Simulation summary

With rev-vdW-DF2, we obtain for solid C12H32GeN4 (SMILES CC(C)[NH][Ge]([NH]C(C)C)([NH]C(C)C)[NH]C(C)C) (molecular crystal, space group C2, 1 formula unit per primitive cell, hypothetical packing copied from the Si analogue) a mean Ge–N bond distance of 1.849 Å, an intermolecular d_min(N···H) of 2.32 Å, a shortest intermolecular hydrogen–hydrogen contact distance of 2.23 Å and an intermolecular d_min(Ge···H) of 3.33 Å.